First-principles data

Measurements on BiBr3 (P21/c) find a formation enthalpy of -271.96 kJ/mol (298 K). At the r²SCAN level, BiBr3 in R-3c shows an enthalpy of formation of -0.80 eV/atom. At the HSE level, Na2Si2S5 in Pbcn shows an enthalpy of formation of -0.98 eV/atom. At the r²SCAN level, Sr2CaLa2Ce3O12 in Amm2 shows an enthalpy of formation of -3.49 eV/atom. At the r²SCAN level, GeSiAs2 in Cm shows an enthalpy of formation of -0.09 eV/atom. At the r²SCAN level, NbBO4 in I41/a shows an enthalpy of formation of -2.60 eV/atom. According to GGA-PBEsol, Ni2GeSb in P-6m2 has an enthalpy of formation of -0.30 eV/atom. At the r²SCAN+rVV10 level, Ba8O7 in P4/mmm shows an enthalpy of formation of -2.60 eV/atom. Experimentally, La2Mo3O12 (C2/c) has a formation enthalpy of -4324 kJ/mol (monoclinic). At the HSE level, La2Mo3O12 in C2/c shows an enthalpy of formation of -2.56 eV/atom. According to r²SCAN, Mn11Ge9N20 in I-4 has an enthalpy of formation of -0.40 eV/atom. According to r²SCAN+rVV10, HgMoAsPSe2 in P3m1 (without spin polarization) has an enthalpy of formation of -0.34 eV/atom. At the r²SCAN level, Ti2Mo2C3 in C2/m shows an enthalpy of formation of -0.62 eV/atom. According to r²SCAN+rVV10, Zn4Sb2Te3 in P-4m2 has an enthalpy of formation of -0.33 eV/atom.